Computed values

PbTiO3 (P21/m); r2SCAN; mean nearest-neighbour (NN) distance of titanium for a coordination number of 5: 1.910 Å